HSE (33% exact exchange) defect energies in mass action run on CdTe:As (N_As = 10^17.6 cm⁻³, T_growth = 500 °C, anion share = 0.1) finished: log10 of the holes per cm³ = 17.05, log10 of the solubility per cm³ = 17.76, supersaturation = -0.0387 eV
r²SCAN+rVV10 run on As₃CsNiRu₂ (space group Immm) finished: net moment = 0.00 μB per atom